Simulation summary

formula; case; theory; remark; result
alpha-cristobalite SiO2 (101) surface, single silanol coverage 4.9 /nm²; "reaction O-Co(C5H5)* + H2O + H2O → O-Co(OH)* + CpH + H2O (co-reactant's ligand exchange; following O-H* + CoCp2 → O-Co(C5H5)* + CpH; the grafted Co is bonded to one O and one OH of the surface), 1.63 nm² cell"; transition-state theory on r²SCAN+rVV10; "this method missed its lab check on barriers; a spin crossing wasn't calculated; the products lie above the transition state; the reference surface isn't in its lowest form; the reference surface relaxed to a lower form"; "log₁₀ of the first-order rate constant for reaction from the adsorbed state, in s⁻¹, at 100 °C -4.6; log₁₀ of the first-order rate constant for reaction from the adsorbed state, in s⁻¹, at 200 °C -1.4; log₁₀ of the first-order rate constant for reaction from the adsorbed state, in s⁻¹, at 300 °C 0.7; log₁₀ of the first-order rate constant for reaction from the adsorbed state, in s⁻¹, at 400 °C 2.2"
clean Si(001)-(2×1) terraces separated by rebonded SB steps; reaction AsH2C(CH3)3(g) → AsHC(CH3)3* + H* (dissociative adsorption) at two neighbouring rebonded atoms at a step's foot (bare Si and bare Si), 4.73 nm² cell; transition-state theory on r²SCAN+rVV10; "this method missed its lab check on barriers; other bonds change too; the steps were kept buckled, though a level form with spins is lower in some methods"; "log₁₀ of the first-order rate constant for reaction from the adsorbed state, in s⁻¹, at 400 °C 11.5; log₁₀ of the first-order rate constant for reaction from the adsorbed state, in s⁻¹, at 600 °C 11.8; log₁₀ of the first-order rate constant for reaction from the adsorbed state, in s⁻¹, at 800 °C 12.0; log₁₀ of the first-order rate constant for reaction from the adsorbed state, in s⁻¹, at 1000 °C 12.2"
otherwise H-covered Si(001)-2×1 with unrebonded SB steps; reaction CH3* + H* → CH4(g) (recombinative desorption) at two neighbouring atoms of a step's edge (Si-CH3 and Ge-H), 4.73 nm² cell; transition-state theory on r²SCAN+rVV10; "this method missed its lab check on barriers; a spin crossing wasn't calculated; a state with two lone dangling bonds may have a lower, spin-polarized form"; "log10(k/s⁻¹) at 400 °C -6.6; log10(k/s⁻¹) at 600 °C -2.1; log10(k/s⁻¹) at 800 °C 0.7; log10(k/s⁻¹) at 1000 °C 2.7"